{"formula": "Zr3Pt3ZnAl2", "sg": "Amm2, no. 38", "case": "(010) surface, film 6.1 angstroms in thickness", "xc": "r2SCAN+SOC", "remark": "doubtful", "average DOS within approximately ±0.2 eV of the Fermi level [states/eV per atom]": 0.896}
{"formula": "Mn2Fe3Al4", "sg": "P-3m1, no. 164", "case": "(10-10) surface, film 7.1 angstroms in thickness", "xc": "HISS", "average DOS within approximately ±0.2 eV of the Fermi level [states/eV per atom]": 0.252, "spin polarisation in the vicinity of the Fermi level [%]": -13.19, "largest local spin magnetic moment μ_spin [μ_B]": 4.172}
{"formula": "ScNi2P2", "sg": "I4/mmm", "case": "(100) surface, 3.7 Å film", "xc": "HSE06", "average DOS within approximately ±0.2 eV of the Fermi level [states/eV per atom]": 0.358}
{"formula": "AgCu3", "sg": "R-3m, no. 166", "case": "(11-20) surface, film 6.6 angstroms in thickness", "xc": "r2SCAN", "remark": "doubtful", "average DOS within approximately ±0.2 eV of the Fermi level [states/eV per atom]": 0.251}
{"formula": "WRuNi2", "sg": "I4/mmm, no. 139", "case": "(100) surface, film 5.4 angstroms in thickness", "xc": "WC", "average DOS within approximately ±0.2 eV of the Fermi level [states/eV per atom]": 1.444}
{"formula": "Fe2IrAl3", "sg": "P4/mmm", "case": "(110) surface, 8.2 Å film", "xc": "r2SCAN", "average DOS within approximately ±0.2 eV of the Fermi level [states/eV per atom]": 0.521, "spin polarisation in the vicinity of the Fermi level [%]": -28.71, "largest local spin magnetic moment μ_spin [μ_B]": 2.788}
{"formula": "Sr3In4Ge2", "sg": "C2/m", "case": "(110) surface, 17.2 Å film", "xc": "PBEsol", "average DOS within approximately ±0.2 eV of the Fermi level [states/eV per atom]": 0.232}
{"formula": "ScTa4Fe5", "sg": "P4/mmm", "case": "(101) surface, 8.9 Å film", "xc": "HISS", "average DOS within approximately ±0.2 eV of the Fermi level [states/eV per atom]": 0.374, "spin polarisation in the vicinity of the Fermi level [%]": 22.55, "largest local spin magnetic moment μ_spin [μ_B]": 2.990}
{"formula": "LaNbPO", "sg": "P4/nmm, no. 129", "case": "(100) surface, film 12.0 angstroms in thickness", "xc": "MS0", "average DOS within approximately ±0.2 eV of the Fermi level [states/eV per atom]": 0.363}
{"formula": "TaNb2Ge6", "sg": "C222, no. 21", "case": "(001) surface, film 20.2 angstroms in thickness", "xc": "rev-vdW-DF2", "average DOS within approximately ±0.2 eV of the Fermi level [states/eV per atom]": 0.553}
{"formula": "CoAu8", "sg": "I4/mmm, no. 139", "case": "(100) surface, film 13.0 angstroms in thickness", "xc": "PBEsol", "remark": "not the ground state; doubtful", "average DOS within approximately ±0.2 eV of the Fermi level [states/eV per atom]": 0.742, "spin polarisation in the vicinity of the Fermi level [%]": -63.61}
{"formula": "PtCoGe", "case": "(010)-oriented film, ca. 9 Å thick, in the ordered crystal's own setting, outermost Co sites occupied by Ir", "xc": "optB88-vdW", "average DOS within approximately ±0.2 eV of the Fermi level [states/eV per atom]": 0.704}
{"formula": "Au2SnBi", "sg": "Pmmn", "case": "(100) surface, 11.0 Å film", "xc": "PBEsol", "remark": "doubtful", "average DOS within approximately ±0.2 eV of the Fermi level [states/eV per atom]": 0.417}
{"formula": "Zr4FeAg", "sg": "P4/mcc, no. 124", "case": "(110) surface, film 9.2 angstroms in thickness", "xc": "PBEsol", "average DOS within approximately ±0.2 eV of the Fermi level [states/eV per atom]": 1.004}
{"formula": "Sr6Pt2Pd", "sg": "P-31m, no. 162", "xc": "TASK", "average DOS within approximately ±0.2 eV of the Fermi level [states/eV per atom]": 0.411}
{"formula": "BaBi3", "sg": "Pm-3m", "case": "(111) surface, 8.8 Å film", "xc": "HISS", "remark": "doubtful", "average DOS within approximately ±0.2 eV of the Fermi level [states/eV per atom]": 0.508}
{"formula": "PdAuSnSb", "sg": "P3m1, no. 156", "case": "(11-20) surface, film 8.4 angstroms in thickness", "xc": "HSE06", "average DOS within approximately ±0.2 eV of the Fermi level [states/eV per atom]": 0.327}
{"formula": "Ca3Ni2Ga3", "sg": "C2/m", "case": "(010) surface, 4.1 Å film", "xc": "HSEsol", "remark": "doubtful", "average DOS within approximately ±0.2 eV of the Fermi level [states/eV per atom]": 0.541}
{"formula": "NbMoN", "sg": "P4/nmm", "case": "(100) surface, 6.1 Å film", "xc": "TM", "average DOS within approximately ±0.2 eV of the Fermi level [states/eV per atom]": 0.652}
{"formula": "BaAg2Sb2", "sg": "P4/nmm", "xc": "HSE06", "average DOS within approximately ±0.2 eV of the Fermi level [states/eV per atom]": 0.283}
{"formula": "Pt2NiAg", "sg": "P4/mmm, no. 123", "case": "(110) surface, film 7.7 angstroms in thickness", "xc": "PBEsol", "average DOS within approximately ±0.2 eV of the Fermi level [states/eV per atom]": 1.292, "spin polarisation in the vicinity of the Fermi level [%]": -52.28, "largest local spin magnetic moment μ_spin [μ_B]": 0.803}
{"formula": "SrPd2P4", "case": "(100)-oriented film, ca. 10 Å thick, in the ordered crystal's own setting, outermost P sites occupied by Sb", "xc": "HSE06", "remark": "doubtful", "average DOS within approximately ±0.2 eV of the Fermi level [states/eV per atom]": 0.105}
{"formula": "Zr4NS", "sg": "I4_1md, no. 109", "case": "(110) surface, film 8.4 angstroms in thickness", "xc": "PBEsol", "average DOS within approximately ±0.2 eV of the Fermi level [states/eV per atom]": 0.981}
{"formula": "In2CoNiSb2", "sg": "R3m, no. 160", "case": "(11-20) surface, film 6.5 angstroms in thickness", "xc": "r2SCAN", "average DOS within approximately ±0.2 eV of the Fermi level [states/eV per atom]": 0.717}
{"formula": "Sc2PdAg", "sg": "Fm-3m", "case": "(110) surface, 9.4 Å film", "xc": "vdW-DF3-opt2", "average DOS within approximately ±0.2 eV of the Fermi level [states/eV per atom]": 0.929}
{"formula": "BaCa2Mg", "sg": "P4/mmm, no. 123", "case": "(110) surface, film 11.1 angstroms in thickness", "xc": "r2SCAN", "average DOS within approximately ±0.2 eV of the Fermi level [states/eV per atom]": 1.348}
{"formula": "L12 TaCo3", "case": "(311) surface, film 4.3 angstroms in thickness", "xc": "HSE06", "average DOS within approximately ±0.2 eV of the Fermi level [states/eV per atom]": 0.280, "spin polarisation in the vicinity of the Fermi level [%]": 22.80, "largest local spin magnetic moment μ_spin [μ_B]": 1.987}
{"formula": "ScCuGa2", "sg": "Cmcm, no. 63", "xc": "HSE06", "average DOS within approximately ±0.2 eV of the Fermi level [states/eV per atom]": 0.318}
{"formula": "TiTaSb", "sg": "I4/mmm, no. 139", "case": "(001) surface, film 14.3 angstroms in thickness", "xc": "r2SCAN+SOC", "average DOS within approximately ±0.2 eV of the Fermi level [states/eV per atom]": 0.701}
{"formula": "Mg3PdIn", "case": "(001) film, about 9 Å thick (on the ordered crystal's own axes)", "xc": "TM", "remark": "doubtful", "average DOS within approximately ±0.2 eV of the Fermi level [states/eV per atom]": 0.587}
{"formula": "Pd8InGa2", "sg": "Immm, no. 71", "case": "(001) surface, film 18.2 angstroms in thickness", "xc": "mBEEF", "average DOS within approximately ±0.2 eV of the Fermi level [states/eV per atom]": 0.404}
{"formula": "Pd8Si2P", "sg": "C2/m, no. 12", "case": "(110) surface, film 11.6 angstroms in thickness", "xc": "BLYP", "average DOS within approximately ±0.2 eV of the Fermi level [states/eV per atom]": 0.380}